NaBO2 (Pnma)
functional: DFT-r2SCAN
calculated energy gap: 5.0 eV

RbPtH (P4/mmm)
functional: r²SCAN+rVV10
calculated energy gap: 1.0 eV

LaBaNaI₃Br₃ (P-6, No. 174)
functional: r²SCAN+rVV10
calculated energy gap: 3.1 eV

ZnCdTe₂ (R3m, No. 160)
functional: r²SCAN+rVV10
calculated energy gap: 1.2 eV

avogadrite (potassium tetrafluoroborate) (Pnma, No. 62)
functional: DFT-HSE06
calculated energy gap: 10.8 eV

Co₃VB₄ (Pmm2, No. 25)
functional: DFT-r2SCAN
calculated energy gap: 0.0 eV

GaLuCsF₇ (P4mm, No. 99)
functional: DFT-r2SCAN
calculated energy gap: 4.9 eV

Ca5P3H (P63/mcm)
functional: DD-r²SCANH
calculated energy gap: 1.6 eV